DFT results

At the r²SCAN level, trigonal Ag4In3Sn3 (space group P3m1, trigonal) shows a formation energy of 0.0 eV per atom. At the SevenNet-0 (machine-learned potential) level, monoclinic CuBiO2 (space group P21/m, monoclinic) shows an energy relative to the Pma2 structure of -180.9 meV/atom.